rhombohedral Li2BiNbO6 [R3, No. 146] (at the lattice parameters of Li2TaNbO6) was studied in LAK, where its calculated VBM–CBM gap equals 2.1 eV.